First-principles data

* glassy Na2Si2O5, reaction Na-O + H2 → Na-H + H-O of one molecule with one Na-O bond, at one 2.41 Å bond picked for a low transition state, with the attacked Na bonded to 4 O, and the leaving O to 1 Si and 4 Na at angles of 76°, 89°, 112° and 137° to the bond, with the molecule beside it, before it reacts: r2SCAN+rVV10 (remark: a learned potential made the glass) distance between the attacked Na and the leaving O 2.41 Å, distance of the molecule's attacking hydrogen atom from the attacked sodium atom 2.48 Å, attacking hydrogen–transferred hydrogen separation 0.75 Å, distance between the leaving O and the transferred H 2.85 Å